Simulation summary

When the gas-phase ion-pair formation e⁻ + LaO(OH) → LaO⁺ + OH⁻ + e⁻ is calculated with B2GP-PLYP-D3(BJ)//ωB97X-D3(BJ) (remark: not checked against measurements), the 0 K thermochemical threshold energy is 8.23 eV.